Computed values

Measurements on KBr (Fm-3m) find a band gap of 7.5 eV (NaCl structure, approximate value). Calculations on rock-salt KBr in Fm-3m with HSE06 yield a theoretical band-gap energy of 5.5 eV.